Computed values

[RPBE//rev-vdW-DF2] BN* + * → B* + N* on Co/Si-terminated CoSi(100), with * a surface site (remark: not checked against measurements): reaction energy (each species adsorbed separately) = 1.48 eV
[RPBE//rev-vdW-DF2] SiCl3F(ads) → SiCl2F(ads) + Cl(ads) on Si-terminated CoSi2(111) (remark: not checked against measurements): reaction energy (each species adsorbed separately) = -0.36 eV
[RPBE//rev-vdW-DF2] loss of one H atom from adsorbed C2H2 to the N/Ti-terminated TiN(100) surface, leaving CHC* and H* (remark: not checked against measurements): reaction energy (each species adsorbed separately) = 0.09 eV
[optB88-vdW//rev-vdW-DF2] reaction (CH3)3CN* + O* → CH3C(CH2)(CH3)N* + OH* on the Mo(110) surface (remark: not checked against measurements): reaction energy (each species adsorbed separately) = 0.96 eV